Simulation summary

Task: estimate the r2SCAN+U result for Tl2HgUI6 (P1).
Answer: mean Bader basin volume (Tl) 33.3 Å³, mean Bader basin volume (Hg) 43.3 Å³, mean Bader basin volume (U) 21.9 Å³ and mean Bader basin volume (I) 52.1 Å³

Q: What does DFT (r2SCAN) give for La2Ni4CuAs3 (lanthanum nickel copper arsenide) (P-4m2, No. 115)?
A: The field gradient Vzz (La) is -0.62 ×10²¹ V/m², the field gradient's asymmetry (La) is 0.43, the quadrupole coupling size (La) is 3.09 MHz, the highest NQR line (La) is 0.650 MHz, the field gradient Vzz (Cu) is 3.00 ×10²¹ V/m² and the field gradient's asymmetry (Cu) is 0.00.